Computed values

Ca, (0001) film, about 13 Å thick, with La for the outermost Ca by HSE06 hybrid DFT → calculated bandgap 0.00 eV
W3B2 in P4/mbm, (101) surface, 8.4 Å film by r2SCAN meta-GGA → calculated bandgap 0.00 eV